Compound, Space group, Method, Remark, Formation energy [eV per atom]
Co2AuCu, "P4/mmm, tetragonal", PET-OMat-S (machine-learned potential), -, 0.20
Lu2Si2O7, "C2/m, monoclinic", rev-vdW-DF2, -, -3.40
Li2BaSnO4, "I-42m, tetragonal", r²SCAN, -, -2.21
CaTi2O4, Cmcm, HSE06, -, -3.07
ZrRhAl2, "P4/mmm, tetragonal", HSE06, doubtful: it includes the strain energy of another functional's geometry, -0.73
Na2CaPbCl6, "R3, rhombohedral", r²SCAN, -, -2.07
NbSnS2Se2, "P-6m2, hexagonal", rVV10, -, -0.53
CaS2, "Cmcm, orthorhombic", HSE06, -, -1.37
Ga3Al2Bi4Sb, "P1, triclinic", r²SCAN, -, -0.05
Ba2Sc2P2O, "I4/mmm, tetragonal", r²SCAN, -, -1.91
Ga3B2NSb4, "R3m, rhombohedral", PET-MAD-S 1.6 (machine-learned potential), -, 0.23
RbInSbH, "P3m1, trigonal", r²SCAN, -, -0.41
Sc2GeSe4, "C2/m, monoclinic", r²SCAN, -, -1.41
Li2PbGeTe2SSe, "Cm, monoclinic", PBEsol, -, -0.61
SrAlSi2, "P-3m1, trigonal", SG4, -, -0.33
Au2CuSn, "R3m, rhombohedral", SevenNet-0 (machine-learned potential), -, -0.05